{"compound": "amorphous SiO₂ with an orthorhombic Hf₀.₅Zr₀.₅O₂(100) overlayer", "system": "Hf atom (bonded to 6 O at 2.10 to 2.18 Å; 2.2 Å from the defect's centre; 4.1 Å into the orthorhombic Hf0.5Zr0.5O2 from the interface) at an O vacancy (charge +1; spin moment 1 μB; 3.0 Å into the orthorhombic Hf0.5Zr0.5O2 from the interface) in a stack", "method": "PBEsol ΔSCF on HSE06 geometries", "remark": "atoms' shifts narrowly missed their lab check; one small model of the interface; the alloy is an ordered stand-in; the frozen core made Hf's shifts 21% too large in test molecules", "initial-state part of the Hf 4f shift (relative to the mean line inside the orthorhombic Hf0.5Zr0.5O2 without the defect) [eV]": 0.16, "Hf 4f final-state shift relative to the mean line of the defect-free orthorhombic Hf₀.₅Zr₀.₅O₂ interior [eV]": -0.38}
{"compound": "monoclinic HfO₂(001)/amorphous SiO₂ stack", "system": "Hf atom (bonded to 6 O at 2.02 to 2.22 Å; 2.4 Å from the defect's centre; 1.5 Å into the monoclinic HfO2 from the interface) at an O vacancy (charge -1; spin moment 1 μB; 0.2 Å into the monoclinic HfO2 from the interface) in a stack", "method": "PBEsol ΔSCF on HSE06 geometries", "remark": "atoms' shifts narrowly missed their lab check; one small model of the interface; the frozen core made Hf's shifts 21% too large in test molecules", "initial-state part of the Hf 4f XPS chemical shift, measured from the mean line position within the monoclinic HfO₂ with the defect absent [eV]": -0.59, "total minus initial-state Hf 4f binding-energy shift, both referenced to the average inside monoclinic HfO₂ without the defect [eV]": -0.34}
{"compound": "monoclinic HfO₂", "system": "Ruᵢ, charge 0, atom: Hf with 7 O at 2.13 to 2.26 Å and 1 Ru at 2.46 Å, 2.5 Å from the defect", "method": "r2SCAN ΔSCF", "remark": "such values missed their lab check, which had only other elements; the frozen core may make Hf's shifts 10 to 20% too large", "initial-state component of the hafnium 4f XPS chemical shift, referenced to the defect-free host [eV]": -0.28}
{"compound": "amorphous HfO₂ on an amorphous Al₂O₃ substrate", "system": "Hf atom (bonded to 6 O at 2.02 to 2.54 Å; 2.1 Å from the defect's centre; 4.7 Å into the amorphous HfO2 from the interface) at an O vacancy (charge +1; spin moment 1 μB; 3.1 Å into the amorphous HfO2 from the interface) in a stack", "method": "PBEsol ΔSCF on HSE06 geometries", "remark": "atoms' shifts narrowly missed their lab check; one small model of the interface; the frozen core made Hf's shifts 21% too large in test molecules", "initial-state contribution to the Hf 4f core-level shift relative to the same atom without the defect [eV]": 0.59}